DFT-r2SCAN predicts that LiTi₂MoIn₂ (P4/mmm, tetragonal) has a volume of 17.7 Å³/atom. DFT-HSE06 predicts that BiPoBr (P3̄m1, trigonal) has a theoretical least direct gap of 1.15 eV. r2SCAN+rVV10 gives PbSnS₂ (P2₁/m, monoclinic) a volume of 25.3 Å³/atom. DFT-r2SCAN gives LiAs (P2₁/c, monoclinic) a theoretical least direct gap of 1.00 eV. DFT-r2SCAN predicts that K₄Sn₅ (I4mm, tetragonal) has a volume of 42.2 Å³/atom. r2SCAN+rVV10 gives Tl₂PbSiTe₄ (I4̄2m, tetragonal) a density of 7.24 g/cm³, an energy above competing phases of 23 meV/atom and a cohesive energy of 3.13 eV/atom. DFT-r2SCAN gives TiPt2 (Immm) a net moment of 0.00 μB/atom. DFT-r2SCAN gives Mg5ScAl7Si5N18 (P1) a density of 3.23 g/cm³ and an energy above competing phases of 25 meV/atom.